Crystal & Case & Functional & Remark & Result \\
\hline
substitutional Mo at the Ni site 5.0 Å below the Ni/Si-terminated NiSi(010) surface & axes b < a < c & rev-vdW-DF2 & this method missed its lab check on pure metals & formation energy of substitutional Mo on the Ni site, referenced to solid Mo and ferromagnetic solid Ni 1.70 eV \\
hydroxylated hexagonal La2O3(0001), with 10.0 OH per nm² & reaction O-Hf(C5H5)(NMe2)2* + H2O → O-Hf(C5H5)(NMe2)(OH)* + HNMe2 (co-reactant's ligand exchange; following O-H* + HfCp(NMe2)3 → O-Hf(C5H5)(NMe2)2* + HNMe2; the grafted Hf is bonded to one O and one OH of the surface), 1.20 nm² cell & rev-vdW-DF2//r2SCAN+rVV10 & not checked against measurements; includes a rearrangement after desorption; other bonds change too & desorption energy of the volatile product -0.72 eV \\